SrGaO(BO3) (Pccn)
functional: r2SCAN
electron density of states mass: 0.52 m_e
effective density of conduction states at 300 K: 9.4e+18 per cm³
distance to the next conduction band: 0.43 eV
hole mass: 5.9 m_e
hole density of states mass: 6.9 m_e
effective density of valence states at 300 K: 4.5e+20 per cm³

K3PuV2O8 (P-3m1)
functional: r2SCAN
electron density of states mass: 1.7 m_e
effective density of conduction states at 300 K: 5.3e+19 per cm³
distance to the next conduction band of its spin: 0.00 eV
distance to the conduction bottom of the other spin: 0.29 eV
hole density of states mass: 25 m_e
effective density of valence states at 300 K: 3.1e+21 per cm³

Cs3TbEr2S6 (C2/m)
functional: r2SCAN+rVV10
electron density of states mass: 1.1 m_e
effective density of conduction states at 300 K: 3e+19 per cm³
distance to the next conduction band: 0.60 eV
hole mass: 0.97 m_e
hole density of states mass: 1.9 m_e
effective density of valence states at 300 K: 6.4e+19 per cm³

Cs3Nb2Br9 (P63/mmc)
functional: r2SCAN+rVV10
electron density of states mass: 12 m_e
effective density of conduction states at 300 K: 9.9e+20 per cm³
distance to the next conduction band of its spin: 0.00 eV
hole mass: 3.9 m_e
hole density of states mass: 5.3 m_e
effective density of valence states at 300 K: 3e+20 per cm³

SrAg(HF2)F4 (P-1)
functional: r2SCAN
electron density of states mass: 15 m_e
effective density of conduction states at 300 K: 1.5e+21 per cm³
distance to the next conduction band: 4.86 eV
hole mass: 8.4 m_e
hole density of states mass: 15 m_e
effective density of valence states at 300 K: 1.4e+21 per cm³

RuP4 (C2/c)
functional: r2SCAN
electron density of states mass: 2.7 m_e
effective density of conduction states at 300 K: 1.1e+20 per cm³
distance to the next conduction band: 0.29 eV
hole mass: 0.53 m_e
hole density of states mass: 1.0 m_e
effective density of valence states at 300 K: 2.6e+19 per cm³

Ca2InSbO6 (C2/m)
functional: r2SCAN
electron density of states mass: 0.39 m_e
effective density of conduction states at 300 K: 6.1e+18 per cm³
distance to the next conduction band: 3.23 eV
hole mass: 2.1 m_e
hole density of states mass: 2.9 m_e
effective density of valence states at 300 K: 1.2e+20 per cm³

CsNaTe (P4/nmm)
functional: r2SCAN+rVV10
electron density of states mass: 0.25 m_e
effective density of conduction states at 300 K: 3.1e+18 per cm³
distance to the next conduction band: 0.13 eV
hole mass: 1.5 m_e
hole density of states mass: 2.4 m_e
effective density of valence states at 300 K: 9.6e+19 per cm³

SrCoCl4 (I41/a)
functional: r2SCAN+U+rVV10
electron density of states mass: 24 m_e
effective density of conduction states at 300 K: 2.9e+21 per cm³
distance to the next conduction band of its spin: 0.00 eV
hole mass: 14 m_e
hole density of states mass: 18 m_e
effective density of valence states at 300 K: 1.9e+21 per cm³

C10H6CuN4O4 (P21/c)
functional: r2SCAN+rVV10
electron density of states mass: 16 m_e
effective density of conduction states at 300 K: 1.6e+21 per cm³
distance to the next conduction band of its spin: 0.00 eV
distance to the conduction bottom of the other spin: 0.34 eV
hole mass: 15 m_e
hole density of states mass: 6.8 m_e

YCu4Co3O12 (Im-3)
functional: r2SCAN+U
electron density of states mass: 10 m_e
effective density of conduction states at 300 K: 8.3e+20 per cm³
distance to the next conduction band of its spin: 0.03 eV
hole mass: 1.3 m_e
hole density of states mass: 3.3 m_e
effective density of valence states at 300 K: 1.5e+20 per cm³

C13H16N2O4 (P-1)
functional: r2SCAN+rVV10
electron density of states mass: 6.3 m_e
effective density of conduction states at 300 K: 4e+20 per cm³
distance to the next conduction band: 0.01 eV
hole mass: 1.2 m_e
hole density of states mass: 2.7 m_e
effective density of valence states at 300 K: 1.1e+20 per cm³